DFT results

Calculations on polar orthorhombic (Pca21) ZrO2 with Ga on 12.5% of the cation sites and F on 6.25% of the anion sites (stress-free, one quasi-random Zr28Ga4O60F4 cell, single domain, axis 1 the long one and 3 along the polarization as counted from fluorite) with DFT (PBEsol) (remark: not checked against measurements; functionals disagree widely) yield a piezoelectric constant d33,f of a clamped film (along c) of -3.91 pm/V.
With CCSD(T)//ωB97X-D3(BJ), we obtain for the gas-phase dissociative ionization e⁻ + Ta(NtBu)H3 → TaH3⁺ + NtBu + 2 e⁻ (remark: not checked against measurements) a thermochemical threshold energy at 0 K of 14.58 eV.
Calculations on vacancy-assisted diffusion of substitutional Ti on Au sites in gold (path: the lowest for long-range travel) with DFT (PBEsol) (remark: this method missed its lab check) yield a lowest principal value of the saddle's elastic dipole less the ground state's orientation average (positive if it expands the crystal) of 0.9 eV, a middle principal value of the saddle's elastic dipole less the ground state's orientation average (positive if it expands the crystal) of 2.1 eV and a highest principal value of the saddle's elastic dipole less the ground state's orientation average (positive if it expands the crystal) of 7.4 eV.
With HISS, we obtain for one added water molecule (whole or as two hydroxyls) in amorphous In-Zn oxide (In:Zn = 2:1) (at a site beside a void where it rests at charge 0 as two hydroxyls, with O bonded to Zn at 1.99 Å, In at 2.29 Å, In at 2.33 Å, and O bonded to Zn at 1.94 Å, Zn at 2.06 Å, In at 2.37 Å, Fermi level at the conduction band minimum, against water vapour) (remark: a learned potential made the glass; not checked against measurements, and a related check on crystals missed; without dispersion; one site in one model; includes a lasting rearrangement of the glass) a formation energy (charge 0) of -1.29 eV.
With harmonic transition-state theory on rev-vdW-DF2, we obtain for the bond-breaking step that turns adsorbed CHNH into adsorbed CNH plus hydrogen adatom on Co/Si-terminated CoSi2(110) (remark: this method missed its lab check on barriers) a log10 of the forward rate constant in s⁻¹ (200 °C) of 0.5, a log10 of the forward rate constant in s⁻¹ (300 °C) of 2.7, a log10 of the forward rate constant in s⁻¹ (400 °C) of 4.3 and a log10 of the backward rate constant in s⁻¹ (300 °C, per site at unit coverages) of 6.6.
With harmonic transition-state theory on r²SCAN+rVV10//rev-vdW-DF2, we obtain for the elementary step *Al(CH3)3Cl + *MoOCl3 → *Al(CH3)2Cl + *MoO(CH3)Cl3 on the Mo(321) surface (remark: the same calculation in rev-vdW-DF2 missed its lab check on barriers; only an estimate, as no saddle converged; further bonds break past the saddle) a log10 of the forward rate constant in s⁻¹ (200 °C, per site at unit coverages) of 3.8, a log10 of the forward rate constant in s⁻¹ (300 °C, per site at unit coverages) of 5.5, a log10 of the forward rate constant in s⁻¹ (400 °C, per site at unit coverages) of 6.6 and a log10 of the backward rate constant in s⁻¹ (300 °C, per site at unit coverages) of 3.5.
With r²SCAN+rVV10, we obtain for adsorption system of XeF2 on hydroxylated Y2O3(111) (bixbyite), 3.1 bridging OH nm^-2 (coverage 0.52 per nm², intact) (remark: at best metastable, as a reacted form is lower in r2SCAN+rVV10) a net Bader charge on the adsorbate of -0.11 e and a vacuum level shift on adsorption of 0.00 eV.
Calculations on Y-doped t-Hf0.5Zr0.5O2 (P42/nmc) with 6.25% cation substitution, 1.56% charge-compensating and 3.12% uncompensated O vacancies per O site (stress-free, one quasi-random Hf15Zr15Y2O61 cell) with r²SCAN+rVV10 yield an effective coordination number of Y of 7.7, a mean bond length of Y of 2.318 Å, an effective coordination number of Hf of 6.5, a mean bond length of Hf of 2.138 Å, an effective coordination number of Zr of 6.6 and a mean bond length of Zr of 2.155 Å.